First-principles data

## MoAl5 (space group P6322)
GGA-PBEsol results
remark: doubtful: it includes the strain energy of another functional's geometry
formation energy: -0.24 eV per atom